Formula	Space group	Functional	net spin moment [μB/atom]
Cs2CoSiO4	I-4	r2SCAN	0.00